Simulation summary

[r2SCAN] NbFeCoIr [Pmmm]: ⟨V_Bader⟩(Nb) = 12.1 Å³, ⟨V_Bader⟩(Fe) = 11.1 Å³, ⟨V_Bader⟩(Co) = 11.9 Å³, ⟨V_Bader⟩(Ir) = 18.7 Å³